Compound & Space group & Functional & abs(ΔE$_{f}$(RPA) − ΔE$_{f}$(DFT)) [eV atom⁻¹] \\
\hline
CsHg$_{8}$ & #139 & derived from VASP (r2SCAN) and from the RPA on formation and cohesion (on r2SCAN's orbitals) & 0.024 \\
Ir$_{2}$Pb$_{3}$ & #167 & derived from our DFT code (r2SCAN) and from the RPA on formation and cohesion (on r2SCAN's orbitals) & 0.05 \\
Au$_{3}$Pd$_{4}$Y & #51 & derived from our DFT code (r2SCAN) and from the RPA on formation and cohesion (on r2SCAN's orbitals) & 0.014 \\
OSbSc$_{2}$ & #59 & derived from our DFT code (r2SCAN) and from the RPA on formation and cohesion (on r2SCAN's orbitals) & 0.06 \\
Si$_{6}$Ta$_{3}$V$_{7}$ & #189 & derived from our DFT code (r2SCAN) and from the RPA on formation and cohesion (on r2SCAN's orbitals) & 0.086 \\
Sc2O3 & R-3c & derived from our DFT code (r2SCAN) and from the RPA on formation and cohesion (on r2SCAN's orbitals) & 0.02 \\
Mg$_{2}$PdSr & #63 & derived from our DFT code (r2SCAN) and from the RPA on formation and cohesion (on r2SCAN's orbitals) & 0.004 \\
In$_{3}$ZnZr$_{2}$ & #65 & derived from VASP (r2SCAN) and from the RPA on formation and cohesion (on r2SCAN's orbitals) & 0.037 \\
LaMg$_{2}$Pd & #63 & derived from our DFT code (r2SCAN) and from the RPA on formation and cohesion (on r2SCAN's orbitals) & 0.02 \\
HfMoAl & Amm2 & derived from VASP (r2SCAN) and from the RPA on formation and cohesion (on r2SCAN's orbitals) & 0.057 \\
Sc3Ge2S & Immm & derived from ABINIT (r2SCAN) and from the RPA on formation and cohesion (on r2SCAN's orbitals) & 0.094 \\
FeSiV$_{2}$ & #40 & derived from our DFT code (r2SCAN) and from the RPA on formation and cohesion (on r2SCAN's orbitals) & 0.035 \\
tetragonal Si$_{2}$W & #139 & derived from our DFT code (r2SCAN) and from the RPA on formation and cohesion (on r2SCAN's orbitals) & 0.022 \\
Au$_{7}$Pd$_{5}$ & #12 & derived from our DFT code (r2SCAN) and from the RPA on formation and cohesion (on r2SCAN's orbitals) & 0.018 \\
NaPb$_{2}$Pt & #63 & derived from VASP (r2SCAN) and from the RPA on formation and cohesion (on r2SCAN's orbitals) & 0.058 \\
hexagonal Si$_{2}$Ta & - & derived from our DFT code (r2SCAN) and from the RPA on formation and cohesion (on r2SCAN's orbitals) & 0.02 \\
InLa$_{3}$Pd & #221 & derived from our DFT code (r2SCAN) and from the RPA on formation and cohesion (on r2SCAN's orbitals) & 0.206 \\
C$_{2}$TaTi & #166 & derived from VASP (r2SCAN) and from the RPA on formation and cohesion (on r2SCAN's orbitals) & 0.013 \\
Ca8Y & I4/mmm & derived from VASP (r2SCAN) and from the RPA on formation and cohesion (on r2SCAN's orbitals) & 0.005 \\
Y3HfN4 & Cmmm & derived from our DFT code (r2SCAN) and from the RPA on formation and cohesion (on r2SCAN's orbitals) & 0.07 \\
Ge$_{3}$PRh$_{6}$Zr & #187 & derived from VASP (r2SCAN) and from the RPA on formation and cohesion (on r2SCAN's orbitals) & 0.04 \\
SSb$_{2}$Sc$_{3}$ & #164 & derived from our DFT code (r2SCAN) and from the RPA on formation and cohesion (on r2SCAN's orbitals) & 0.058 \\
GeS$_{2}$Sc$_{3}$ & #71 & derived from ABINIT (r2SCAN) and from the RPA on formation and cohesion (on r2SCAN's orbitals) & 0.077 \\
Li6Pd2Si & R-3m & derived from VASP (r2SCAN) and from the RPA on formation and cohesion (on r2SCAN's orbitals) & 0.018 \\
rocksalt LaS & #225 & derived from VASP (r2SCAN) and from the RPA on formation and cohesion (on r2SCAN's orbitals) & 0.138 \\
rocksalt CZr & #225 & derived from VASP (r2SCAN) and from the RPA on formation and cohesion (on r2SCAN's orbitals) & 0.001 \\
MoCrAl2B2 & Amm2 & derived from our DFT code (r2SCAN) and from the RPA on formation and cohesion (on r2SCAN's orbitals) & 0.01 \\
AgZnAl & P3m1 & derived from VASP (r2SCAN) and from the RPA on formation and cohesion (on r2SCAN's orbitals) & 0.018 \\
tetragonal scheelite BiO$_{4}$V & #88 & derived from our DFT code (r2SCAN) and from the RPA on formation and cohesion (on r2SCAN's orbitals) & 0.116 \\
periclase (MgO) & - & derived from VASP (r2SCAN) and from the RPA on formation and cohesion (on r2SCAN's orbitals) & 0.069 \\
AgAu$_{3}$In & #11 & derived from our DFT code (r2SCAN) and from the RPA on formation and cohesion (on r2SCAN's orbitals) & 0.012 \\
CZnZr$_{2}$ & #194 & derived from VASP (r2SCAN) and from the RPA on formation and cohesion (on r2SCAN's orbitals) & 0.001 \\